CrAg₃S₄ [I-42m]
functional: DFT (r2SCAN)
volume magnetization μ_0M: 0.067 T
spin polarization ratio at the Fermi level: 95 %

La4ZnN2 [Cmcm]
functional: DFT (r2SCAN)
V_zz(N): 1.23 ×10²¹ V/m²
asymmetry parameter η of the N EFG tensor: 0.42
absolute value of the nuclear quadrupole coupling constant of nitrogen: 0.609 MHz
highest N NQR frequency: 0.521 MHz

Cu₄MgAs₂ [P4₂/mnm]
functional: DFT (r2SCAN)
⟨V_Bader⟩(Mg): 6.6 Å³
⟨V_Bader⟩(Cu): 12.7 Å³
⟨V_Bader⟩(As): 23.1 Å³

Ni₅HfGe [P4/mmm]
functional: DFT (r2SCAN)
bulk elastic modulus: 182 GPa

BaAs₂P [C2/m]
functional: r²SCAN+rVV10 shifted to the HSE06 gap
refractive index at 589 nm for light polarized almost perpendicular to the bc plane: 3.39
refractive index at 589 nm at 9° to the c axis: 3.77
real part of the refractive index for E ∥ b at 589 nm: 3.82

ScTl₄Cl₇ [C2/m]
functional: r²SCAN+rVV10
average Bader charge of Tl: 0.74 e
average Bader charge of Sc: 2.01 e
average Bader charge of Cl: -0.71 e

Cs₆HI₃Cl₂ [C2/m]
functional: r²SCAN with spin–orbit coupling
spin-orbit-induced spin splitting in the valence band: 0.00 meV
valence-band linear Rashba/Dresselhaus spin-splitting coefficient: 0.00 eV Å
SOC-induced conduction-band spin splitting: 0.00 meV
spin-splitting parameter α of the conduction band: 0.00 eV Å

Ca₂BaP₂ [P-3m1]
functional: r²SCAN+rVV10
valence-band separation E_v1 − E_v2: 0.00 eV